bixbyite In₂O₃, lithium-on-indium substitution (LiIn), charge -1, spin 1/2, on the In site with 6 O at a mean 2.19 Å, about C1 symmetry, nucleus: In with 6 O at 2.13 to 2.28 Å, 4.77 Å from the atom with the most spin; HSE06 (remark: this charge is never the stable one; the isotropic part lacks core polarization); ¹¹⁵In HFC tensor principal value closest to zero: -32.6 MHz; indium-115 hyperfine tensor eigenvalue with the second-largest absolute value: -37.0 MHz; principal ¹¹⁵In hyperfine coupling constant of largest magnitude: -37.2 MHz